Computed values

LAK on r2SCAN geometries run on amorphous indium gallium zinc oxide with an atomic ratio of In:Ga:Zn = 1:3:2, Ga atom (bonded to 4 O; 3.79 Å from the defect) at an O vacancy holding two H (charge +2; as one H on metal and a hydroxyl; the missing O was bonded to 2 Ga and 1 Zn; nearest metals Ga at 1.9 Å, Ga at 2.0 Å, Zn at 2.9 Å, Ga at 3.3 Å and Ga at 3.3 Å) (remark: such values missed their lab check; a learned potential made the glass) finished: quadrupole coupling C_Q of ⁷¹Ga = -8.7 MHz